Calculated properties

| Compound | Symmetry | System | Method | Remark | Result |
|---|---|---|---|---|---|
| Ti3HfCN3 | Pm-3m | point defect N(i)⁰, 32 atoms per supercell | hybrid DFT (HSE06) | - | DOS within ~0.4 eV of E_F 0.282 states/eV per atom |
| CoPtZn2(110) surface | Fm-3m | 10.4 Å thick film | DFT (r2SCAN) | - | DOS within ~0.2 eV of E_F 0.434 states/eV per atom; spin polarization near E_F -31.03 %; max. atomic spin moment m_s 1.858 μ_B |
| Au2Ag | Fddd | point defect Mg(Ag), substituted fraction x = 1/8 | DFT-PBEsol | - | DOS within ~0.4 eV of E_F 0.301 states/eV per atom |
| Pd3In | P63/mmc | (0001) surface, 20.4 Å film | rev-vdW-DF2 | doubtful: it includes the strain energy of another functional's geometry | surface energy σ 1.43 J/m^2 |
| InAlAsSb | P3m1 | point defect V(Al)⁰, supercell size: 36 atoms, reference: pure elements | DFT-PBEsol | doubtful | E_f 2.44 eV |
| Rb2NaIrCl6(11-20) surface | P-3m1 | 14.0 Å thick film | BLYP | doubtful: it includes the strain energy of another functional's geometry | surface energy σ 0.15 J/m^2 |
| HfRh2Al5 | I4/mmm | neutral Al interstitial, 40-atom cell | DFT (r2SCAN) | - | largest displacement of a host atom 1.166 angstrom |
| Mn2Fe3Ni2(100) surface | C2/m | 9.9 Å thick film | DFT-PBEsol | not the ground state; doubtful | DOS within ~0.2 eV of E_F 1.389 states/eV per atom; spin polarization near E_F -4.63 %; max. atomic spin moment m_s 2.619 μ_B |
| CaTaNO2 | I4/mcm | - | WC | doubtful: it includes the strain energy of another functional's geometry | formation energy -2.63 eV per atom |
| RuAl2 | I4/mmm | point defect As(Ru), substituted fraction x = 1/9 | DFT (r2SCAN) | - | calculated energy gap between occupied and unoccupied states 0.000 eV |
| Sr2CaMg3(110) surface | P4/mmm | 8.6 Å thick film | r²SCAN+rVV10 | - | work function Φ 3.04 eV |
| YRuCo2Ga4 | R-3m | - | DFT (r2SCAN) | - | volume per atom 15.3 A^3/atom |